Calculated properties

At the DFT-r2SCAN level, Au₄InSn₁₂ (space group Im3̄, #204) shows a per-atom electron population of the occupied Au(5d) states of 9.5, a normalized first moment of the occupied Au 5d projected density of states about EF of -5.36 eV, a per-atom electron population of the occupied In(5s) states of 1.8, a normalized first moment of the occupied In 5s projected density of states about EF of -4.01 eV, a per-atom electron population of the occupied In(5p) states of 1.2 and a normalized first moment of the occupied In 5p projected density of states about EF of -3.83 eV.
According to DFT-r2SCAN, I₆K₂O₁₈Zr (space group R3̄, #148) has an incompressibility of 27 GPa.
At the r2SCAN+U level, CuMn2O6 (space group P-31m) shows a density of states at the Fermi level of 0.41 per eV per atom.
According to DFT-r2SCAN, HgInF6 (space group P-1) has a cell volume per atom of 14.9 Å³/atom.
At the r2SCAN + spin-orbit coupling level, C₈H₁₂I₂N₄Se₂ (space group P1̄, #2) shows a SOC-induced valence-band spin splitting of 0.00 meV, a k-linear spin-splitting coefficient of the valence band of 0.00 eV Å, a spin splitting ΔCB of 0.00 meV and a SOC-induced spin-splitting parameter α (conduction band) of 0.00 eV Å.
According to r2SCAN shifted to the HSE06 gap, CaSc₂Se₄ (space group Cmcm, #63) has a RI (long-wavelength limit) of 2.73, an ion-clamped dielectric constant of 7.47, a n(589 nm) of 3.15, a double refraction at long wavelengths of 0.037, a double refraction for 589 nm light of 0.150 and an optical absorption edge at 1 μm⁻¹ (direct transitions only) of 2.03 eV.
At the DFT-r2SCAN level, Cu₂P₂Zr (space group P3̄m1, #164) shows a zirconium electric field gradient (Vzz) of -1.19 ×10²¹ V/m², an asymmetry parameter of the electric field gradient at Zr of 0.00, a modulus of the zirconium nuclear quadrupole coupling e²Qq/h of 5.05 MHz, a position of the highest-frequency peak in the zirconium NQR spectrum of 1.51 MHz, a copper electric field gradient (Vzz) of 0.92 ×10²¹ V/m² and an asymmetry parameter of the electric field gradient at Cu of 0.00.
At the r2SCAN + spin-orbit coupling level, Ag₅Br₂Cl₄Li (space group Amm2, #38) shows a SOC-induced valence-band spin splitting of 4 meV, a k-linear spin-splitting coefficient of the valence band of 0.09 eV Å and a spin splitting ΔCB of 0.00 meV.
According to r2SCAN+rVV10, C₁₂H₁₈IN (space group P2₁, #4) has a cell volume per atom of 9.6 Å³/atom.
According to r2SCAN+U, CrO (chromium monoxide) (space group Cccm, #66) has a net magnetic moment μ of 0.00 μ_B/atom.
According to DFT-HSE06, SrBiGaO4 (space group Cmcm) has a calculated smallest direct band-gap energy Eg,dir of 3.57 eV, a calculated band gap in the presence of spin-orbit coupling of 2.57 eV and a calculated smallest same-k valence-to-conduction gap with SOC of 3.05 eV.
According to DFT-r2SCAN, BaIr₂Si₂ (space group P2₁/c, #14) has an elastic modulus c44 of 58.8 GPa, an elastic modulus c55 of 62.1 GPa, an elastic modulus c66 of 66.4 GPa, an elastic modulus c15 of 8.9 GPa, an elastic modulus c25 of -7.7 GPa and an elastic modulus c35 of 7.7 GPa.